Calculated properties

La5Sn3 intermetallic (No. 193) by MACE-MPA-0 (machine-learned potential) -> volume 33.9 Å³/atom
CaPbHf2O6 (Amm2) by SevenNet-l3i5 (machine-learned potential) -> energy of formation -2.95 eV/atom
barium mercury telluride BaHgTe2 (No. 166) by PET-MAD-S 1.6 (machine-learned potential) -> elastic constant C11 36.40 GPa, elastic constant C12 49.32 GPa, elastic constant C13 29.91 GPa, elastic constant C33 52.77 GPa, elastic constant C44 4.03 GPa
AlB4N5 (No. 160) by PBEsol -> volume 6.7 Å³/atom
vanadium tungsten nitride VWN2 (No. 38) by PBEsol -> lattice constant a 2.804 Å, lattice constant b 5.473 Å, lattice constant c 9.680 Å, density 11.75 g/cm³, mean distance to the nearest neighbour 2.097 Å, shortest distance from N to its first shell of neighbours 2.087 Å
HfGe (F-43m), on the lattice of PbGe by PBE -> theoretical smallest direct gap 0.430 eV
tin tungsten oxide SnWO5 (No. 9), -3% uniaxial strain along [010] by AM05 (remark: doubtful) -> mean electron mass 1.34 m_e
lanthanum oxide La2O3 (No. 191), started as P-62m by GW (G₀W₀@PBE) -> theoretical smallest direct gap 3.022 eV; vs expt.: La2O3 (C-form, Ia-3): optical gap = 5.6 eV (film, onset of strong absorption, UV absorption edge)
scandium indium nitride Sc5InN6 (No. 12) by r²SCAN -> volume 11.7 Å³/atom
PtSSe, two-dimensional crystal, -0.8% biaxial strain in its plane by GFN1-xTB (tight binding) -> lowest optical phonon at the zone centre (negative if imaginary) 173.8 cm⁻¹
NaY2Zn8In (Pmm2) by vdW-DF-C09 -> theoretical band gap 0.00 eV
Sn2SbIn (No. 225) by PBE -> lowest optical phonon at the zone centre (negative if imaginary) 57.48 cm⁻¹
SnSi3Ge4 (Cm), Cm order with 46% unlike pairs by r²SCAN -> energy relative to the Cm order with 42% unlike pairs -7.411 meV/atom
rhombohedral Bi (R-3m) by PBE -> lattice constant a 4.582 Å, lattice constant c 12.16 Å, density 9.416 g/cm³, mean distance to the nearest neighbour 3.108 Å; vs expt.: a = 4.55, c = 11.86 Å (trigonal), density = 9.8 g/cm³ (rhombohedral, 298 K)
osmium silver sulfide OsAgS3 (No. 161), +1% biaxial strain in the (0001) plane by PBE -> lattice constant a 6.356 Å, lattice constant c 15.64 Å, density 7.181 g/cm³, mean distance to the nearest neighbour 2.364 Å, shortest distance from Ag to its first shell of neighbours 2.510 Å, longest distance from Ag to its first shell of neighbours 2.630 Å
Na2LiClBr2 (No. 156), -3% biaxial strain in the (0001) plane by PBE -> strain normal to the (0001) plane 2.075 %